First-principles data

compound, space group, theory, energy of formation [eV/atom]
orthorhombic Mg₃B₂N₄, Ccce, r2SCAN meta-GGA, -1.1
cubic Ru₃ZrC, Pm-3m, r2SCAN meta-GGA, -0.4
orthorhombic Bi₇Sr₂Na, Cmmm, r2SCAN meta-GGA, -0.4
trigonal Cu₄Os₄La₅Br₂, P-3m1, GGA-PBE, -0.5